Simulation summary

- dissociation of adsorbed BH2Cl into adsorbed BHCl and H on Ru(0001): optB88-vdW//rev-vdW-DF2 (remark: the same calculation in rev-vdW-DF2 missed its lab check) activation barrier from the adsorbed reactant 0.20 eV, energy of the transition state relative to the gas-phase reactant -2.23 eV